First-principles data

formula; method; d_min(B–Rh), adsorbate B to surface Rh [Å]; d_min(N–Rh), adsorbate N to surface Rh [Å]; B–N bond length in the adsorbate [Å]
BN on the (111) surface of rhodium; rev-vdW-DF2; 2.03; 2.07; 1.41